crystal; symmetry; case; theory; remark; result
CoPdNi4Si12; Cmmm; -; LAK; doubtful: it includes the strain energy of another functional's geometry; formation energy referenced to the I4/mmm phases of CoNi2Si6 and PdNi2Si6 9.104 meV per atom
WMoSe2Te2; Pm; sheet, 2 layers; optB88-vdW; doubtful; valence band maximum below the vacuum level 5.10 eV
rhombohedral KYF4 (11-20); R-3m; 6.0 Å thick film; SevenNet-l3i5 (machine-learned potential); -; E_surf 0.36 J/m^2
monoclinic NiVTe4; P21/m; -; PET-OMat-S (machine-learned potential); without LO-TO splitting; highest optical phonon frequency at Γ 277 1/cm
cubic Cs2PdCl6; Fm-3m; -; LDA+SOC; -; computed electronic band gap 1.27 eV
tetragonal Na3AsSe4; P-421c; -; PBEsol; -; "G_VRH 7.74 GPa; Hill Young's modulus EH 20.83 GPa; C11 38.61 GPa; C12 14.65 GPa; C13 15.10 GPa; C33 35.08 GPa"
tetragonal CSiO4; I41md; Ga-on-C substitution, 12.5% Ga doping; r2SCAN; -; "total spin magnetic moment of the cell 1 μB; largest atomic spin magnetic moment 0.382 μB"
rutile GeO2; P42/mnm; (100) surface, 11.2 Å film; PBE; -; E_vac − E_CBM 6.50 eV